First-principles data

When cubic perovskite SrVO3 is calculated with PBE, the density of states within about 0.2 eV of the Fermi level is 0.316 states/eV per atom and the spin polarisation near the Fermi level is 14.80 %.
When VCoSi4 (R-3m) is calculated with SevenNet-l3i5 (machine-learned potential), the lowest optical phonon at the zone centre (negative if imaginary) is 190.7 cm⁻¹.